Simulation summary

According to harmonic transition-state theory on RPBE//rev-vdW-DF2, the reaction cyclo[C(CHCH)CCHCHCHCH]* → cyclo[C(CCH)CCHCHCHCH]* + H* on Ru(10-15) has a lg(k_fwd/s⁻¹) at 200 °C of 11.4, a lg(k_fwd/s⁻¹) at 300 °C of 11.7, a lg(k_fwd/s⁻¹) at 400 °C of 12.0 and a log10 kb (s⁻¹ per site, unit coverages) at 300 °C of 7.1.